DFT results

According to LAK, LiHfPtAl (F-43m, No. 216) (constrained to the LiHfPtIn lattice) has a computed band gap of 1.2 eV.
At the HSE06 level, Hf4Mo (R-3m, No. 166) shows a computed band gap of 0.0 eV.
At the LDA level, Tl2HSBr (P4mm, No. 99) (constrained to the Tl2HSI lattice) shows a computed band gap of 1.0 eV.
At the HSE06+D3(BJ) level, InGaSTe (P-3m1) (-1.5% biaxial strain in the (0001) plane) shows a computed band gap of 0.4 eV.
According to HSE06, O3-type NaFeO2 (remark: not the ground state) has a computed band gap of 2.8 eV.
At the LDA level, Au2AgCoIn2 (P-4m2, No. 115) (remark: not the ground state) shows a computed band gap of 0.0 eV.
At the revTPSS level, CaPd2Sb (R-3m, No. 166) shows a computed band gap of 0.0 eV.
At the HSE06 level, GeC2O4 (C2/c, No. 15) shows a computed band gap of 4.1 eV.
At the rev-vdW-DF2 level, Mo3Co3Al2 (R32, No. 155) (P = 4 GPa) shows a computed band gap of 0.0 eV.
At the optB88-vdW level, Fr2BaSrF6 (Fm-3m, No. 225) (biaxially strained by +1% in the (111) plane) shows a computed band gap of 5.5 eV.
According to r2SCAN+rVV10, Ag3CuCl4 (I-42m, No. 121) (biaxially strained by +3.6% in the (100) plane) has a computed band gap of 0.7 eV.
At the HSE06 level, TaPt (P4/nmm) (-1.5% biaxial strain in the (100) plane) shows a computed band gap of 0.0 eV. Experiment gives unstrained TaPt (phase not stated) a band gap of 0 eV (a metal, no gap).
At the WC level, In2GaSbAs2 (I-4m2) shows a computed band gap of 0.0 eV.
According to LDA, CaMgSc4In6 (C2/m, No. 12) has a computed band gap of 0.0 eV.
At the MS-B86bl level, AgNiSn (P4/nmm, No. 129) shows a computed band gap of 0.0 eV.
According to HSE06, Ti (P6/mmm, No. 191) (-0.75% [0001] uniaxial strain) has a computed band gap of 0.0 eV. When unstrained Ti (hexagonal) is measured, the band gap is 0 eV (a metal, no gap).